{"compound": "TiRe3S4Te4", "space_group": "R3m", "method": "r2SCAN+SOC", "density of states within about 0.4 eV of the Fermi level [states/eV per atom]": 0.423}
{"compound": "ordered Hf0.25Ti0.75Si", "space_group": "Pm", "method": "RPBE", "density of states within about 0.4 eV of the Fermi level [states/eV per atom]": 0.387}
{"compound": "LaMnO3", "space_group": "Pnma", "system": "+1.6% biaxial strain in the (001) plane", "method": "r2SCAN", "density of states within about 0.4 eV of the Fermi level [states/eV per atom]": 0.115, "spin polarisation near the Fermi level [%]": 99.99, "largest spin moment on one atom [μB]": 3.777, "energy relative to the unstrained cell [meV/atom]": 4.085, "mean in-plane stress, positive in tension [GPa]": 3.701, "expt.": "unstrained LaMnO3 (orthorhombic, Pnma): ordered moment = 3.87 μB (for Mn)"}
{"compound": "CsSb2Se6", "space_group": "Fd-3m", "method": "LDA", "density of states within about 0.4 eV of the Fermi level [states/eV per atom]": 0.566}
{"compound": "Nb3TiO8", "space_group": "P-43m", "system": "on the lattice of Hf3TiO8", "method": "PBEsol", "density of states within about 0.4 eV of the Fermi level [states/eV per atom]": 0.630}
{"compound": "WNb3Se7Te", "space_group": "P3m1", "system": "(0001) in-plane biaxial strain of -0.75%", "method": "r2SCAN+D3(BJ)", "remark": "doubtful", "density of states within about 0.4 eV of the Fermi level [states/eV per atom]": 0.557}
{"compound": "CdCrSSe", "space_group": "R3m", "method": "PBEsol", "density of states within about 0.4 eV of the Fermi level [states/eV per atom]": 0.338, "largest spin moment on one atom [μB]": 3.014}
{"compound": "HfTiSbP", "space_group": "P3m1", "system": "P3m1 ordered phase, 25% dissimilar pairs", "method": "PBE", "density of states within about 0.4 eV of the Fermi level [states/eV per atom]": 0.374, "energy relative to the P63mc order [meV/atom]": 3.238}
{"compound": "CoWP", "space_group": "Pnma", "system": "-2.4% biaxial strain in the (001) plane", "method": "PBE", "density of states within about 0.4 eV of the Fermi level [states/eV per atom]": 0.660, "energy relative to the unstrained cell [meV/atom]": 21.62, "mean in-plane stress, positive in tension [GPa]": -11.97}
{"compound": "GeBi2Ga2Te7", "space_group": "P-3m1", "system": "lattice parameters set to GeBi2Sb2Te7 values", "method": "rVV10", "density of states within about 0.4 eV of the Fermi level [states/eV per atom]": 0.388, "elastic constant C11 [GPa]": 16.90, "elastic constant C12 [GPa]": 45.40, "elastic constant C13 [GPa]": 11.09, "elastic constant C33 [GPa]": 17.39, "elastic constant C44 [GPa]": 2.09}
{"compound": "Hf2WMoSi8", "space_group": "Cmm2", "method": "LDA", "density of states within about 0.4 eV of the Fermi level [states/eV per atom]": 0.373}
{"compound": "Mg2Cu", "space_group": "Fddd", "method": "WC", "density of states within about 0.4 eV of the Fermi level [states/eV per atom]": 0.337}
{"compound": "Pt3Ni4Ge3Si", "space_group": "P3m1", "system": "(0001) in-plane biaxial strain of -0.8%", "method": "r2SCAN", "density of states within about 0.4 eV of the Fermi level [states/eV per atom]": 0.409}
{"compound": "InAgO", "space_group": "Cmme", "method": "PBEsol", "density of states within about 0.4 eV of the Fermi level [states/eV per atom]": 0.132}
{"compound": "Mn3PtN", "space_group": "R-3m", "system": "+3% biaxial strain in the (10-10) plane", "method": "LDA", "density of states within about 0.4 eV of the Fermi level [states/eV per atom]": 1.200, "largest spin moment on one atom [μB]": 2.172}
{"compound": "AlB5As6", "space_group": "Amm2", "system": "at 2 GPa", "method": "GFN1-xTB (tight binding)", "density of states within about 0.4 eV of the Fermi level [states/eV per atom]": 0.110}